We ran r2SCAN+rVV10 on a non-defective In–O bond near the a-Al2O3/In2O3(001) (bixbyite) interface (0.6 Å into the bixbyite In2O3 from interface 2, total charge 0, reaction: In-O + H2 → In-H + H-O) (remark: one path at one site in one model; the end is hardly a minimum; not checked against measurements) and found that its activation energy for the reverse reaction, Ea,r is 0.02 eV and its energy of reaction (final minus initial state) is 1.35 eV.
When the reaction Ge2H6(g) → GeH3* + GeH3* (dissociative adsorption; GeH3 goes to the Si atom and GeH3 to the C atom) at the two atoms of one dimer (bare Si and bare C) on otherwise H-terminated Si(001)-(2×1) (2.36 nm² supercell) is calculated with HSE06-D3(BJ)//r2SCAN+rVV10 (remark: r2SCAN+rVV10 missed its lab check on barriers; other bonds change too; the product isn't quite the equation's), the backward reaction barrier is 1.18 eV.
When a regular O atom near the interface of amorphous SiO2 on amorphous InGaZnO4 (model 2) (0.5 Å into the amorphous InGaZnO4 from interface 1, total charge +1, reaction: O-H → H on another O, sought towards the channel's middle) is calculated with HSE (remark: one path at one site in one model; an end point may not be fully relaxed; may include a change elsewhere in the stack; not checked against measurements), the activation energy for the reverse reaction, Ea,r is 0.45 eV.
When the reaction BH3(g) → BH2* + H* (dissociative adsorption) at the two atoms of one dimer (bare Ge and bare Ge) on otherwise H-terminated Ge(001)-(2×1) (2.56 nm² supercell) is calculated with r2SCAN+rVV10 (remark: this method missed its lab check on barriers; other bonds change too), the backward reaction barrier is 0.28 eV.
When the etch step (*O)3SiF + CF3(g) → (*O)2SiF• + *OCF3 (CF3• breaking the Si-O back bond, from the O side) on low-cristobalite SiO2(101) with 4.9 F per nm² (1.63 nm² supercell) is calculated with r2SCAN+rVV10 (remark: this method missed its lab check on barriers; other bonds change too; semilocal DFT tends to lower or remove radicals' barriers), the backward reaction barrier is 2.42 eV.
We ran r²SCAN on a Ga dangling bond (backed by three N) near the interface of SiO2 on the polar faces of GaN (0.7 Å into the GaN from interface 1, the Ga face, (0001), of GaN against SiO2, total charge 0, reaction: Ga• + H2 → Ga-H + H) (remark: one path at one site in one model; the released atom ends up bonded, not free; not checked against measurements) and found that its activation energy for the reverse reaction, Ea,r is 0.64 eV.
We ran HSE06-D3(BJ)//r2SCAN+rVV10 on the reaction SiH2Cl* + H* → SiH2* + HCl(g) (elimination from an adsorbed fragment; the group's Cl leaves with the other site's H) at the two atoms of one dimer (Ge-SiH2Cl and Ge-H) on otherwise H-covered Si(001)-2×1 (2.36 nm² cell) (remark: not checked against measurements; a lower path may exist; the path's product lies well above the lowest) and found that its Ea,rev (from adsorbed products) is 0.29 eV.
We ran HISS on an N dangling bond bonded to two Si, close to the interface of Si3N4 on polar GaN faces (1.8 Å into the amorphous Si3N4 from interface 2, the N face, (000-1), of GaN against Si3N4, total charge 0, reaction: among the atoms of N• + H2, a step that breaks N-H and N-H and forms N-H) (remark: one path at one site in one model; a more direct path may be much lower; an end point may not be fully relaxed; more than one step, with one saddle converged; the products have a lower arrangement; not checked against measurements) and found that its activation energy for the reverse reaction, Ea,r is 0.18 eV.
When an O vacancy near the interface of amorphous Al2O3 on amorphous InGaZn4O7 (2.6 Å into the amorphous InGaZn4O7 from interface 2, total charge 0, reaction: the O vacancy + H2 → 2 H on its cations) is calculated with r2SCAN+rVV10 (remark: one path at one site in one model; not checked against measurements), the activation energy for the reverse reaction, Ea,r is 1.20 eV.
When the reaction SnH4(g) → SnH3* + H* (dissociative adsorption; SnH3 goes to the Si adatom and H to the Si rest atom) at an adatom and the nearest rest atom (bare Si and bare Si) on clean (111) surface of silicon in its 2×2 adatom reconstruction (1.54 nm² supercell) is calculated with HSE06-D3(BJ)//r2SCAN+rVV10 (remark: r2SCAN+rVV10 missed its lab check on barriers; a barrierless path may exist; a lower path may exist; other bonds change too; the product isn't quite the equation's), the backward reaction barrier is 1.09 eV.
We ran r2SCAN+rVV10 on oxygen vacancy near the a-HfO2/a-In2O3 interface (2.6 Å into the amorphous In2O3 from interface 2, total charge 0, reaction: the O vacancy + H2 → 2 H on its cations) (remark: one path at one site in one model; may include a change elsewhere in the stack; not checked against measurements) and found that its activation energy for the reverse reaction, Ea,r is 1.12 eV.
When the etch step (*N)2Si(OH)2 + H2O(g) → (*N)Si(OH)3 + *NH (H2O breaking the Si-N back bond; once the site has reacted with 1 H2O; the site also has a dative bond to *NH2) on β-Si3N4(0001) surface with 6.0 NH2 and 6.0 NH groups per nm² (1.50 nm² supercell) is calculated with ωB97M-V//r2SCAN+rVV10 with a CCSD(T) cluster correction (remark: r2SCAN+rVV10 missed its lab check on barriers; a higher saddle may lie on the way; a lower path may exist; other bonds change too), the backward reaction barrier is 2.16 eV.